DFT results

[ωB97M(2)//PBE0-D3(BJ)] gas-phase reaction Sc(tBu)3 → ScH(tBu)2 + Me2C=CH2 (remark: not checked against measurements; the saddle lies below the separated products): ΔH‡ (298 K), one step = 71.7 kJ mol⁻¹
[HSE06 hybrid DFT] Al2O3/Si(001) interface with a nearby oxygen vacancy, in amorphous Al2O3, 4.3 Å from interface 1 (Al2O3 on the top Si(001) surface), site bonded to 3 Al (remark: one site in one model; one charge is only metastable; includes a wider rearrangement of the stack; not converged with the cell's size; a lower structure may be missing; this method missed its lab check; includes rebonding): configuration coordinate displacement ΔQ for the +2/0 transition = 18.0 amu^½ Å
[PBEsol on HSE06 geometries] GaN, N on the Ga site (NGa), charge +3, spin 1/2, about Cs symmetry, nucleus: Ga with 4 N at 1.93 to 1.97 Å, 4.96 Å from the atom with the most spin: C_Q(⁶⁹Ga) = 11.3 MHz, local spin population from Voronoi analysis = 0.001 electrons
[r²SCAN ΔSCF on r²SCAN+rVV10 geometries] adsorbate-free Ru(0001), surface Ru atom (bonded to 9 Ru, and to O and C of the adsorbate; level with the adsorbate-free surface's top heavy atom) beside reacted CoCp(CO)2 (split into C6H5CoO (on Ru) and CO (on Ru)), surface concentration Γ = 0.99 nm⁻² (remark: its lab check passed, but had no case like this; other products may be lower): Ru 3d5/2 core-electron binding energy (CEBE) from E_F on a scale anchored to one measured line = 279.89 eV, Ru 3d5/2 binding energy shift relative to the substrate peak = -0.11 eV, Ru 3d5/2 initial-state shift vs. the substrate line = -0.07 eV, Ru 3d5/2 core-level shift from the substrate line (final-state part only) = -0.04 eV
[r²SCAN+rVV10] gaseous trichloro(methyl)silane (SiMeCl3), Cl atom (bonded to Si; one of 3 alike), free molecule: bonded Cl–Si distance = 2.04 Å
[CCSD(T)//ωB97X-D3(BJ)] NH2⁻ formation from gaseous Mg(NH2)2 by electron-induced ion-pair dissociation, leaving Mg(NH2)⁺ (remark: not checked against measurements): thermochemical reaction threshold ΔE(0 K) = 9.99 eV
[rev-vdW-DF2//r²SCAN+rVV10] fluorinated beta-Ga2O3(010), 11.6 F/nm², ligand transfer F* + TiCl4 → Cl* + TiFCl3, which hands Cl to a top Ga atom (originally bonded to 3 F and 2 O; already with 1 Cl in place of as many F), lateral cell area of 1.37 nm² (remark: not checked against measurements; the ligand ends on another atom; the surface is metastable, as it has a lower form): energy of the separated products relative to the separated reactants = -0.54 eV, desorption energy (E_des) of the gas-phase product = 0.37 eV
[LAK ΔSCF on r²SCAN geometries] amorphous InGaZnO4 generated with a cooling rate of 270 K/ps, Ga atom (neighbours O at 1.81, 1.83 and 1.84 Å; H at 1.62 Å; nearest metal Zn at 3.03 Å; 1.62 Å from the defect) at an O vacancy holding one H (charge +1; as H on metal; the missing O was bonded to 1 In, 1 Ga and 2 Zn; nearest metals Ga at 1.9 Å, Zn at 2.0 Å, In at 2.1 Å, Zn at 2.6 Å and Ga at 3.5 Å) (remark: not checked against measurements; a learned potential made the glass; without the cell's charged background, about 0.2 eV higher per unit of positive charge): Ga 2p core-level shift (CLS) from the mean Ga binding energy in the pristine film = -0.46 eV
[r²SCAN ΔSCF] amorphous InGaZnO_x (In/Ga/Zn molar ratio 5/1/6), random atom, pristine (remark: not checked against measurements; a learned potential made the glass): avg. ΔBE(In 3d) (8 sites, vs. mean In BE of the defect-free film) = -0.04 eV, shift in In 3d core-electron binding energy (ΔCEBE) from the In average of the film without defects, minimum of 8 sites = -0.38 eV, In 3d binding energy minus its mean over In atoms in the defect-free film, highest of 8 sites = 0.16 eV, site-to-site variation (1σ) in the In 3d core-level shift across 8 sites = 0.19 eV, site-averaged In 3d CLS in 5-fold oxygen coordination (4 sites, site BE minus mean In BE in the defect-free film) = -0.02 eV, site-averaged In 3d CLS in 6-fold oxygen coordination (4 sites, site BE minus mean In BE in the defect-free film) = -0.06 eV
[a collision-limit estimate on ωB97M(2)//PBE0-D3(BJ)] gas-phase reaction [Ga(NEt2)]2 → 2 Ga(NEt2) (remark: not checked against measurements): log10 of the upper limit to the high-pressure-limit rate constant (s⁻¹) at 200 °C = 10.1, log10 of the upper limit to the high-pressure-limit rate constant (s⁻¹) at 300 °C = 11.6, log10 of the upper limit to the high-pressure-limit rate constant (s⁻¹) at 400 °C = 12.7
[scalar-relativistic PBE0] Mo–Hg pair (neutral atoms, isolated), lowest state found, referenced to the free atoms (remark: not checked against measurements): interatomic potential energy U(r) at r = 0.9 Å = 439.1 eV, interatomic potential energy U(r) at r = 1 Å = 273.0 eV, interatomic potential energy U(r) at r = 1.1 Å = 174.2 eV, interatomic potential energy U(r) at r = 1.2 Å = 113.8 eV, interatomic potential energy U(r) at r = 1.3 Å = 76.00 eV, interatomic potential energy U(r) at r = 1.4 Å = 51.57 eV
[transition-state theory on r²SCAN+rVV10] SiO2 glass, one He atom, single-cell bottleneck in a ring containing 9 silicon and 9 oxygen atoms, center-to-nearest-atom distance 2.63 Å in the pristine glass, closest approach 2.66 Å between He and O (remark: not checked against measurements; a learned potential made the glass; uncertain by an order of magnitude or more): decadic logarithm of the gas permeability coefficient in mol·m⁻¹·s⁻¹·Pa⁻¹ for that cell at infinite dilution and 25 °C = -12.9, decadic logarithm of the gas permeability coefficient in mol·m⁻¹·s⁻¹·Pa⁻¹ for that cell at infinite dilution and 200 °C = -12.7, decadic logarithm of the gas permeability coefficient in mol·m⁻¹·s⁻¹·Pa⁻¹ for that cell at infinite dilution and 400 °C = -12.6, decadic logarithm of the gas permeability coefficient in mol·m⁻¹·s⁻¹·Pa⁻¹ for that cell at infinite dilution and 900 °C = -12.4
[r2SCAN meta-GGA] amorphous gallium zinc oxide with an atomic Ga:Zn ratio of 1:1, Ga atom (bonded to 4 O; 3.00 Å from the defect) at an O vacancy holding two H (charge +2; as one H on metal and a hydroxyl; the missing O was bonded to 2 Ga and 2 Zn; nearest metals Ga at 1.8 Å, Zn at 2.6 Å, Zn at 2.9 Å, Ga at 3.0 Å and Zn at 3.1 Å) (remark: such values missed their lab check; a learned potential made the glass): ⁷¹Ga quadrupolar coupling constant C_Q = -25.4 MHz, electric field gradient asymmetry parameter = 0.16
[PBE0-D3(BJ)/SMD//B3LYP-D4] the aqueous cleavage of the Si-Si bond of Si(AsH2)(SiH3)(OH)-SiH3 (a cluster model of silicon with arsenic) by HF2⁻, 3 further explicit waters, etchant at 1 mol/L, associative path (remark: this method missed its lab check): effective activation Gibbs energy at 25 °C (maximum rise above the lowest preceding minimum, reactants included) = 76.9 kJ mol⁻¹, log10 of the reaction rate per bond in 1/s from the Eyring equation at 25 °C with 1 M etchant = -0.7
[r²SCAN + Boltzmann transport with a constant relaxation time] cubic Laves phase Al2Y, r2SCAN-optimized geometry (remark: this method missed its lab check on Hall coefficients for a constant mean free path): weak-field ordinary Hall coefficient at 295 K = 2.84 ×10⁻¹⁰ m³/C
[r2SCAN meta-GGA] tetragonal Hf0.5Zr0.5O2 (P42/nmc) whose cation sites are 6.25% Al and 3.12% Ce and whose O sites are 1.56% vacant for charge compensation, zero external stress, random alloy modelled by one Zr15Hf14Al2CeO63 SQS (remark: the same calculation in r2SCAN+rVV10 missed its lab check; the tetragonal cell is distorted, and is tetragonal only on average; the cell is held, and may deform if free): average low-frequency dielectric constant at constant strain = 36.6, minimum principal value of the static relative permittivity tensor at fixed strain = 20.3, second-largest principal static permittivity at constant strain = 43.5, highest principal static relative permittivity at constant strain = 45.9